{"formula": "solid Zn3(C5H12N3)3(Et)3 (C5H12N3 has SMILES CN(C)C(=[N-])N(C)C)", "case": "molecular crystal in the P-1 structure, primitive cell of 2 formula units", "xc": "rev-vdW-DF2", "mean Zn-N bond length [Å]": 1.993, "mean Zn-C bond length [Å]": 1.985, "shortest intermolecular H-H contact [Å]": 2.14, "shortest intermolecular C-H contact [Å]": 2.73, "shortest intermolecular C-C contact [Å]": 3.32, "shortest intermolecular Zn-C contact [Å]": 3.78}